Ta(Sn) (5-fold site) in ZrSnS2Se2 [#8] (1 in 4) was studied in r2SCAN+SOC (remark: doubtful: it includes the strain energy of another functional's geometry), where its substitution energy equals -1.95 eV.
Pt(Pd) (next to 2 Au and 10 Pd) in Pd7Au [#225] (1 in 28) was studied in r2SCAN+rVV10, where its substitution energy equals 0.01 eV.
Within r2SCAN+rVV10, Pb(As) in Ba2Pt6GeAs [#166] (1 in 4) is found to have a substitution energy of 2.30 eV.
Ta(Nb) (4-fold site) in Nb3S [#5] (1 in 24) was studied in PET-MAD-S 1.6 (machine-learned potential), where its substitution energy equals 0.42 eV.
Within MACE-MPA-0+D3(BJ) (machine-learned potential), Mn substituting for Cu in Cu2ZnSnSe4 [I-42m] (1 in 8) is found to have a substitution energy of -0.30 eV.
O substituting for C (site 1 of 5) in SiC [P3m1] (1 in 35) was studied in GGA-PBEsol, where its substitution energy equals -0.49 eV.
Rb(Ba) (next to 2 Ag and 10 Ga) in Ba2AgGa3 [#69] (1 in 8) was studied in r2SCAN meta-GGA, where its substitution energy equals 1.63 eV.
Within HSE06 hybrid DFT, Bi(Te) in InTeS [#63] (1 in 12) is found to have a substitution energy of 0.36 eV.
Cd(Hg) (next to 2 Se and 2 Te) in Hg2Zn4SeTe5 [#8] (1 in 6) was studied in r2SCAN meta-GGA, where its substitution energy equals -0.87 eV.
Within r2SCAN meta-GGA, Ti(Sb) in Na2ScSbTe4 [#10] (1 in 4) is found to have a substitution energy of -1.71 eV.
Ni(Au) in BaMg2Au2 [#139] (1 in 10) was studied in GGA-PBEsol, where its substitution energy equals 1.53 eV.
Se(I) (site 1 of 2) in ordered Rb0.5K0.5PbI3 [#146] (1 in 18) was studied in GGA-PBEsol, where its substitution energy equals 1.99 eV.
A vanadium substitutional on Zr in C15 ZrMo2 (1 in 8) was studied in DFT-LDA (remark: doubtful: it includes the strain energy of another functional's geometry), where its substitution energy equals 1.71 eV.
As(P) in Hf2NiP [#2] (1 in 8) was studied in HSE06 hybrid DFT (remark: doubtful: it includes the strain energy of another functional's geometry), where its substitution energy equals 0.70 eV.
Mo substituting for Bi in Pd2BiTe3 [P-3m1] (1 in 6) was studied in PET-OMAD-S (machine-learned potential), where its substitution energy equals 2.56 eV.
In(Ga) in BaGaAl [#129] (1 in 8) was studied in SG4, where its substitution energy equals 0.29 eV.